Computed values

CuPt-ordered Ga2PAs in R3m, +2.25% biaxial strain in the (0001) plane / GFN1-xTB (tight binding) / E_strain 9.135 meV atom⁻¹ / mean in-plane stress (negative in compression) 2.740 GPa
In6 N1 P3 Sb2 in P3m1, -0.8% uniaxial strain along [1-100] / PET-OMat-S (machine-learned potential) / E_strain 0.283 meV atom⁻¹ / σ (uniaxial, tension positive) -0.412 GPa
27R-SiC in R3m, +4.5% uniaxial strain along [0001] / MACE-MPA-0 (machine-learned potential) / E_strain 32.63 meV atom⁻¹ / σ (uniaxial, tension positive) 21.23 GPa
Al1 Bi2 Fe1 O6 in R-3, +1% biaxial strain in the (0001) plane / SevenNet-l3i5 (machine-learned potential) / E_strain 2.028 meV atom⁻¹ / mean in-plane stress (negative in compression) 2.716 GPa
ZrNbRu2Si2 in Pm, +2% biaxial strain in the (010) plane / r2SCAN (remark: doubtful) / E_strain 9.501 meV atom⁻¹
Al1 Ga1 O3 in R3c, +1.6% biaxial strain in the (0001) plane / MACE-MPA-0 (machine-learned potential) / E_strain 7.130 meV atom⁻¹ / mean in-plane stress (negative in compression) 7.505 GPa
In3GaSe4 in P3m1, +1.8% shear strain between [1-100] and [0001] / MACE-MPA-0+D3(BJ) (machine-learned potential) / E_strain 0.261 meV atom⁻¹ / shear stress component 0.163 GPa
Hf2 Ni2 Sn1 in P4/mbm, +1.5% uniaxial strain along [100] / PET-MAD-S 1.6 (machine-learned potential) / E_strain 1.479 meV atom⁻¹ / σ (uniaxial, tension positive) 1.899 GPa
Sc2 Se2 Te1 in R3m, -1.5% biaxial strain in the (0001) plane / PBE+D3(BJ) / E_strain 3.987 meV atom⁻¹ / mean in-plane stress (negative in compression) -1.562 GPa
B1 Ga1 P2 in P3m1, +2% uniaxial strain along [0001] / PBE / E_strain 5.375 meV atom⁻¹ / σ (uniaxial, tension positive) 5.343 GPa
As1 K4 P1 Zn1 in R3m, +1.5% uniaxial strain along [11-20] / MACE-MPA-0 (machine-learned potential) / E_strain 0.581 meV atom⁻¹ / σ (uniaxial, tension positive) 0.344 GPa
PtCu3Al4 in P4/mmm, +1.5% biaxial strain in the (001) plane / PET-MAD-S 1.6 (machine-learned potential) / E_strain 1.991 meV atom⁻¹ / mean in-plane stress (negative in compression) 1.648 GPa
Bi2 Ge1 S2 Te2, sheet, +1% biaxial strain in its plane / PBEsol / E_strain 1.575 meV atom⁻¹ / mean in-plane 2D stress (positive = tensile) 1.191 N/m
Hf1 O8 Si2 Zr1 in I-4, +2% uniaxial strain along [001], other dimensions held / PET-MAD-S 1.6 (machine-learned potential) / E_strain 4.023 meV atom⁻¹ / σ (uniaxial, tension positive) 6.283 GPa
S2 Se2 Ti1 Zr1, sheet, +1% uniaxial strain along a shortest lattice vector / PBE / E_strain 0.616 meV atom⁻¹ / σ_2D (uniaxial, tensile positive) 0.619 N/m
Al3 N8 V3 in Pm, +1.5% biaxial strain in the (100) plane / SevenNet-l3i5 (machine-learned potential) / E_strain 3.363 meV atom⁻¹ / mean in-plane stress (negative in compression) 2.953 GPa
Ba4 Nb2 O9 in P63/m, +2.4% biaxial strain in the (0001) plane, other dimensions held / PBEsol (remark: doubtful) / E_strain 11.88 meV atom⁻¹
In1 P1, +2% biaxial strain in the (001) plane / SCAN / E_strain 5.861 meV atom⁻¹ / mean in-plane stress (negative in compression) 1.938 GPa
Mo1 O6 Re1 in P4mm, +3% uniaxial strain along [100], other dimensions held / PBEsol (remark: doubtful) / E_strain 13.03 meV atom⁻¹
CoPt2NiAl4 in Amm2, +4.5% biaxial strain in the (001) plane, other dimensions held / PET-OMat-S (machine-learned potential) / E_strain 57.26 meV atom⁻¹ / mean in-plane stress (negative in compression) 13.63 GPa
In2Al2PBi3 in Pmm2, +1.5% shear strain between [001] and [100] / PET-MAD-S 1.6 (machine-learned potential) / E_strain 0.577 meV atom⁻¹ / shear stress component 0.412 GPa
C1 Hf2 N2 Zr2 in R3m, -0.75% biaxial strain in the (0001) plane / SevenNet-l3i5 (machine-learned potential) / E_strain 1.979 meV atom⁻¹ / mean in-plane stress (negative in compression) -3.018 GPa
Al1 In1 N4 Sc2 in P-4m2, +0.75% biaxial strain in the (001) plane / PBEsol / E_strain 0.472 meV atom⁻¹ / mean in-plane stress (negative in compression) 0.764 GPa
Mo1 S2 Se2 W1 in P3m1, +3% biaxial strain in the (0001) plane, other dimensions held / CHGNet 0.3.0+D3(BJ) (machine-learned potential) / E_strain 22.82 meV atom⁻¹ / mean in-plane stress (negative in compression) 6.007 GPa